Formula; Symmetry; Theory; Ordinary refractive index at 589 nm; c-axis refractive index at 589 nm
tetragonal NiInTeO6; P42nm, tetragonal; r2SCAN+U shifted to the HSE06 gap; 2.55; 3.43